Simulation summary

Compound & Case & Theory & Remark & E$_{f}$ per adsorbate at 16.2 nm⁻² (average, referenced to O$_{2}$(g)) [eV] \\
\hline
atomic oxygen overlayer on the ruthenium (10-11) surface & periodic surface cell of 0.93 square nanometres & RPBE//rev-vdW-DF2 & the surface itself rearranges; a forced packing, past saturation & -1.48 \\